First-principles data

Within r2SCAN meta-GGA, CaMg₂CdSe₄ [I4/mmm, No. 139] is found to have an elastic constant C44 of 36.19 GPa, a Poisson's ratio (Hill average) of 0.252, a longitudinal speed of sound in a polycrystal of 4.894 km/s, a transverse speed of sound in a polycrystal of 2.820 km/s and an elastic Debye temperature of 328.9 K. Within PET-OMat-S (machine-learned potential), Ge(Si) (site 2 of 2) in SiO₂ [Cc, No. 9] (1 in 16) is found to have a substitution energy of 3.72 eV. Within r2SCAN meta-GGA, the (110) surface of Pd2NiAu [P4/mmm] (3.9 Å film) (remark: doubtful: the run may have ended in a false, metastable or unconverged electronic or spin state) is found to have a density of states within about 0.2 eV of the Fermi level of 0.975 states/eV per atom, a spin polarisation near the Fermi level of -65.66 % and a largest spin moment on one atom of 1.178 μB. Within r2SCAN+SOC, ordered W₀.₈₇₅Mo₀.₁₂₅ [Im3̄m, No. 229] is found to have a density of states within about 0.4 eV of the Fermi level of 0.417 states/eV per atom. Within r2SCAN-L, an atomically thin sheet of ordered In₀.₂₅Ga₀.₇₅Se [P2/m, No. 10] (2 layers) is found to have an electron affinity of 3.94 eV. An atomically thin sheet of ZrGeSSe₃ [Cmc2₁, No. 36] (2 layers) was studied in HSE03, where its calculated band gap equals 1.38 eV. YAu₈Al₂ [C2/m, No. 12] was studied in GGA-PBEsol (remark: without LO-TO splitting), where its highest zone-center phonon frequency equals 266 cm⁻¹. Within r2SCAN+D3(BJ)-ATM, the (100) surface of In3NSb2 [I-4m2] (4.2 Å film) is found to have a density of states within about 0.2 eV of the Fermi level of 0.186 states/eV per atom. A neutral Nb vacancy (next to 6 Nb, 5 Si and 4 Ti) in Ti5Nb5Si6 [Cm] (48-atom cell, from the pure elements) was studied in GGA-PBEsol, where its formation energy equals 3.27 eV. Within r2SCAN meta-GGA, KMnF₃ (0 0 1) [P2₁/m, No. 11] (8.8 Å film) (remark: not the ground state) is found to have an electron affinity of 2.10 eV. Hg(Ga) (site 3 of 6) in Ga₆AlP₆As [R3m, No. 160] (1 in 18) was studied in HSE06 hybrid DFT (remark: doubtful: it includes the strain energy of another functional's geometry), where its substitution energy equals 2.23 eV. The (101) surface of MnAu4Ag [P4/mmm] (12.5 Å film) was studied in GGA-PBEsol (remark: not the ground state), where its work function equals 4.85 eV. Within HSE06 hybrid DFT, Zn substituting for Al in Ga3AlP3As [Pmm2] (1 in 4) is found to have a calculated widest gap near the Fermi level of 1.853 eV and a calculated gap between filled and empty levels of 0.000 eV. Within HSE06 hybrid DFT, Br(Te) in ordered CdS₀.₇₅Te₀.₂₅ [Cm, No. 8] (1 in 4) is found to have a substitution energy of 0.38 eV. Within GGA-PBEsol, Hf substituting for Cu in MgCu2SiS4 [Pmn21] (1 in 8) is found to have a substitution energy of 1.48 eV. Rb(Ba) (next to 6 Ba, 3 Pt and 4 Si) in Ba₂PtSi [Amm2, No. 38] (1 in 16) was studied in r2SCAN meta-GGA, where its substitution energy equals 0.96 eV. Within TM, D022 NbAl₃ (1 0 0) (7.6 Å film) is found to have a work function of 4.38 eV. The (11-20) surface of HgAs2 [P-3m1] (7.4 Å film) was studied in optB88-vdW (remark: doubtful: it includes the strain energy of another functional's geometry), where its surface energy equals 0.48 J/m². In(Sn) in SrSnTeO₆ [P312, No. 149] (1 in 6) was studied in r2SCAN meta-GGA, where its net spin moment of the cell equals 1 μB and its largest spin moment on one atom equals 0.109 μB. Within sX-LDA, PtSe (1 0 1) [P4₂/m, No. 84] (9.6 Å film) is found to have a calculated band gap of 0.82 eV. The (11-20) surface of NaAg2TlSe2 [P-3m1] (4.5 Å film) was studied in WC, where its electron affinity equals 3.00 eV. Sb(Sn) in SrLa₂Sn₂ [P4/mbm, No. 127] (1 in 12) was studied in r2SCAN meta-GGA, where its lattice constant a equals 9.030 Å, its lattice constant c equals 4.243 Å, its mean distance from the doped site to its 8 nearest neighbours equals 3.401 Å and its change in volume per atom equals 0.001 %. Within GGA-PBEsol, FeCo₃Ni₁₂ [P4/mmm, No. 123] is found to have an elastic constant C13 of 185.5 GPa, an elastic constant C33 of 320.9 GPa, an elastic constant C44 of 155.8 GPa, a largest spin moment on one atom of 2.822 μB and a Poisson's ratio (Hill average) of 0.291. Within DFT-LDA, WIr₂Ga (1 1 0) [P4/mmm, No. 123] (4.0 Å film) is found to have a work function of 4.95 eV. ordered KAl₀.₅Ga₀.₅Se₂ [C2, No. 5] was studied in HSE06 hybrid DFT, where its formation energy equals -1.17 eV per atom. Within HSE06 hybrid DFT, CdSn₇O₈ [Pmm2, No. 25] is found to have a density of states within about 0.4 eV of the Fermi level of 0.078 states/eV per atom. RbK₂Bi (112̄0) [P6̄m2, No. 187] (12.4 Å film) was studied in HSE06 hybrid DFT, where its ionization potential equals 2.63 eV. Within PBEsol+D3, Au₂Ag (0 0 1) [I4/mmm, No. 139] (6.1 Å film) is found to have a density of states within about 0.2 eV of the Fermi level of 0.325 states/eV per atom. Within GGA-PBEsol, CoRhAs₂P₂ [Pc, No. 7] is found to have a formation energy of -0.58 eV per atom. Within DFT-LDA, Zn(Ge) in orthorhombic MgGeN₂ (1 in 8) is found to have a net spin moment of the cell of 1.986 μB and a largest spin moment on one atom of 0.157 μB. Within r2SCAN meta-GGA, Ge substituting for Sb in La3Co3Sb [P63/m] (1 in 4) (remark: doubtful: the cells may differ in a second way, such as a distortion that only some of them made, so their differences needn't come from the stated change) is found to have a substitution energy of 0.92 eV. ordered Ga₀.₂Al₀.₈P₀.₈As₀.₂ (0 1 0) [Cm, No. 8] (7.8 Å film) was studied in HSEsol, where its ionization potential equals 6.12 eV.